DFT results

formula & case & theory & remark & result \\
\hline
aniline adsorbed on bare TiN(100) & coverage 0.86 per nm², intact & rev-vdW-DF2 & - & shortest bond from adsorbate N to surface Ti 2.38 Å \\
N$_2$O/C54-TiSi$_2$(001), clean surface & coverage 0.64 per nm², intact & r2SCAN+rVV10 & the thin slab distorts; the surface is metastable, as it has a lower form; at best metastable, as a reacted form is lower in r2SCAN+rVV10 & shortest bond from adsorbate N to surface Ti 2.05 Å; shortest bond from adsorbate O to surface Ti 1.92 Å; shortest bond from adsorbate N to surface Si 1.77 Å; largest change in N-N bond length on adsorption 0.290 Å; largest change in N-O bond length on adsorption 0.205 Å \\